Computed values

Q: What does r2SCAN on r2SCAN+rVV10 geometries give for a C atom (in C6H19HfN3; bonded to 3 H and N; C-N 1.46 Å; one of 4 alike) of reacted Hf(NMe2)4 (split into C6H19HfN3 (with H from the slab, on Hf and O) and C2H7N (with H from the slab, with no bond to the surface)) on hydroxylated monoclinic HfO2(-111), with 2.3 terminal OH, 2.3 bridging OH and 2.3 H2O per nm² (coverage 0.76 per nm²) (remark: other products may be lower)?
A: The Bader charge of C (ground state) is 0.31 e, the Bader charge of C (with the core hole, counting its charge) is -0.80 e, the adsorbate's gain of Bader electrons with the core hole (which overstates the charge transfer) is 0.17 and the range of the initial-state C 1s shifts over the like atoms (highest less lowest) is 0.59 eV.

Task: estimate the r2SCAN on r2SCAN+rVV10 geometries result for a C atom (in C2H6In; bonded to 3 H and In; one of 2 alike) of the adsorbed product of the step InMe3 → InMe2* + Me* on bare Co(0001) (coverage 1.19 per nm²) (remark: the product may have lower forms).
Answer: Bader charge of C (ground state) -0.37 e, Bader charge of C (with the core hole, counting its charge) -1.22 e, adsorbate's gain of Bader electrons with the core hole (which overstates the charge transfer) 0.64 and range of the initial-state C 1s shifts over the like atoms (highest less lowest) 0.07 eV

Q: What does r2SCAN on r2SCAN+rVV10 geometries give for a C atom (in CH3; bonded to 3 H, and to 3 W of the surface; one of 2 alike) of the adsorbed product of the step AlMe2* → AlMe* + Me* (earlier: AlMe3 monomer dissociates at its bond to Me) on clean W(110) surface (θ = 0.88 nm⁻²) (remark: the product may have lower forms)?
A: The Bader charge of C (ground state) is -0.67 e, the Bader charge of C (with the core hole, counting its charge) is -1.31 e and the adsorbate's gain of Bader electrons with the core hole (which overstates the charge transfer) is 0.63.

Q: What does r2SCAN on r2SCAN+rVV10 geometries give for a C atom (in C12H29N3Ta; bonded to 2 H, N and C; 4.0 Å above the adsorbate-free surface's top heavy atom) of the adsorbed product of the step O-H* + Ta(NtBu)(NEt2)3 → O-Ta(NtBu)(NEt2)2* + HNEt2 on hydroxylated (0001) slab of hexagonal La2O3 (OH coverage: 10.0 nm⁻²) (θ = 0.83 nm⁻²) (remark: one of several forms of this termination; the surface is metastable, as it has a lower form; the product may have lower forms; a little less sure, as it converged slowly)?
A: The Bader charge of C (with the core hole, counting its charge) is -0.74 e and the adsorbate's gain of Bader electrons with the core hole (which overstates the charge transfer) is 0.15.

Task: estimate the r²SCAN result for Al on Si's site next to interstitial H in 4H-SiC [P63mc] (4H polytype, charge 0, on the Si site with 4 C at 1.88 to 1.89 Å, atom: C with 3 Si at 1.85 to 1.87 Å and 1 Al at 1.90 Å, 1.9 Å from the defect).
Answer: Bader charge of C (ground state) -2.80 e and change in the Bader charge of C (from the perfect crystal) -0.07 e

Q: What does r²SCAN give for one C atom captured by the Nb monovacancy in NbN (niobium nitride) [P-6m2] (C with 1 N in its coordination shell, host N pushed out of the lattice sites)?
A: The Bader charge of C is -0.41 e and the Bader volume of C is 7.7 Å³.

Q: What does r2SCAN on r2SCAN+rVV10 geometries give for a C atom (in C4H10Ga; bonded to 3 H and C; 2.4 Å above the adsorbate-free surface's top heavy atom) of reacted GaEt3 (split into C4H10Ga (on O) and C2H5 (on Ga)) on bare (010)-oriented β-Ga2O3 surface (θ = 0.73 nm⁻²) (remark: the surface is metastable, as it has a lower form; other products may be lower)?
A: The Bader charge of C (ground state) is 0.05 e, the Bader charge of C (with the core hole, counting its charge) is -1.08 e and the adsorbate's gain of Bader electrons with the core hole (which overstates the charge transfer) is 0.12.

Q: What does r2SCAN on r2SCAN+rVV10 geometries give for a C atom (bonded to 3 H and N; one of 4 alike) of intact adsorbed Zr(NEtMe)4 on clean monoclinic ZrO2(-111) slab (θ = 0.75 nm⁻²)?
A: The Bader charge of C (ground state) is 0.41 e, the Bader charge of C (with the core hole, counting its charge) is -0.74 e, the adsorbate's gain of Bader electrons with the core hole (which overstates the charge transfer) is 0.13 and the range of the initial-state C 1s shifts over the like atoms (highest less lowest) is 0.24 eV.

Task: estimate the r2SCAN on r2SCAN+rVV10 geometries result for a C atom (bonded to O and 2 C, and to O of the surface) of intact adsorbed acetylacetone (enol) on hydroxyl-terminated wurtzite ZnO(0001) with bridging OH at a surface density of 5.6 nm⁻² (θ = 0.92 nm⁻²) (remark: the slab has an unscreened polarization field; at best metastable, as a reacted form is lower; a bond of the surface opens).
Answer: Bader charge of C (ground state) 1.09 e, Bader charge of C (with the core hole, counting its charge) -0.02 e and adsorbate's gain of Bader electrons with the core hole (which overstates the charge transfer) 0.77

Task: estimate the r2SCAN on r2SCAN+rVV10 geometries result for a C atom (in C2H2; bonded to H and C, and to Ge of the surface) of reacted C2H2 (inserted into a surface Ge-Si bond) on H-terminated Si0.5Ge0.5(100)-(2×1) (one H per dimer atom) (θ = 0.82 nm⁻²) (remark: one random arrangement of the alloy; other products may be lower; less sure, as electrons probably drifted into a level that the hole pulls down).
Answer: Bader charge of C (with the core hole, counting its charge) -1.29 e and adsorbate's gain of Bader electrons with the core hole (which overstates the charge transfer) 0.66

Q: What does r2SCAN on r2SCAN+rVV10 geometries give for a C atom (bonded to 4 C; one of 2 alike) of intact adsorbed 2,2,6,6-tetramethyl-3,5-heptanedione (enol) on bare Mo(110) (coverage 0.65 per nm²)?
A: The Bader charge of C (ground state) is 0.10 e, the Bader charge of C (with the core hole, counting its charge) is -0.96 e, the adsorbate's gain of Bader electrons with the core hole (which overstates the charge transfer) is 0.60 and the range of the initial-state C 1s shifts over the like atoms (highest less lowest) is 0.17 eV.

Task: estimate the r2SCAN on r2SCAN+rVV10 geometries result for a C atom (bonded to 2 H, N and C; one of 4 alike) of intact adsorbed Hf(NEtMe)4 on clean NiSi(010) surface (indexed in Pnma with b as the shortest axis) (θ = 0.44 nm⁻²) (remark: the thin slab distorts; the surface is metastable, as it has a lower form).
Answer: Bader charge of C (ground state) 0.42 e and range of the initial-state C 1s shifts over the like atoms (highest less lowest) 0.43 eV